Mg3CTe [Pm-3m], +1.2% biaxial strain in the (001) plane by HSE06@PBE -> calculated min. direct gap 1.365 eV